Crystal & System & Functional & Remark & Result \\
\hline
SiOCH, modeled as methylated amorphous SiO$_{2}$ with 2.8 Si-CH$_{3}$ and 1.4 OH per nm² & reaction Ru(acac)2(CO)2 → Ru(acac)2(CO)* + CO (Ru(acac)2(CO)2 = bis(acetylacetonato)dicarbonylruthenium) at a full inhibitor layer of (dimethylamino)trimethylsilane (bound by SiMe3(NMe2) + H* → SiC3H9* + C2H7N; 0.7 per nm²), at a gas pressure of 10 Pa, in a 1.45 nm² simulation cell & transition-state theory on optB88-vdW//r²SCAN+rVV10 & not checked against measurements; one patch of a glass that a learned potential made; the slab may have a lower form; with estimated vibrations & decadic logarithm of the rate coefficient in s⁻¹ for reaction out of the adsorbed state at 250 °C -8.5 \\
amorphous InGaZnO$_{4}$ with a low mass density of 5.24 g cm⁻³ & O atom (bonded to 1 In and 2 Ga; 2.69 Å from the defect) at an O vacancy (charge 0; the missing O was bonded to 2 Ga and 1 Zn; nearest metals Ga at 1.6 Å, Ga at 1.7 Å, Zn at 2.6 Å, Ga at 3.3 Å and Zn at 3.5 Å) & HSE06 on r²SCAN geometries & such values missed their lab check; a learned potential made the glass & nuclear quadrupole coupling constant C_Q of ¹⁷O 6.23 MHz \\